{"formula": "Al1 Ba2 O5 Y1", "sg": "P2₁/c", "xc": "HSE06 hybrid DFT", "computed VBM–CBM gap [eV]": 5.4}
{"formula": "barium carbonate (BaCO₃)", "sg": "R3m", "xc": "HSE06 hybrid DFT", "computed VBM–CBM gap [eV]": 6.3}
{"formula": "Ag2 Mg1 Sn1 Te4", "sg": "I4̄", "xc": "r2SCAN meta-GGA", "computed VBM–CBM gap [eV]": 0.7}
{"formula": "sodium metaborate (NaBO₂)", "sg": "R3̄c", "xc": "HSE06 hybrid DFT", "computed VBM–CBM gap [eV]": 4.9}
{"formula": "Al1 As1 Ca1 O4", "sg": "Ccc2", "xc": "DD-r2SCANH with spin-orbit coupling", "computed VBM–CBM gap [eV]": 6.0}
{"formula": "BAsO3", "sg": "R3c", "xc": "G0W0 with spin-orbit coupling", "computed VBM–CBM gap [eV]": 6.8}
{"formula": "magnesium ditelluride (MgTe₂)", "sg": "Pnnm", "xc": "r2SCANh", "computed VBM–CBM gap [eV]": 1.6}
{"formula": "Be2 Pd1 Pt1", "sg": "Fm3̄m", "xc": "r2SCAN meta-GGA", "computed VBM–CBM gap [eV]": 0.0}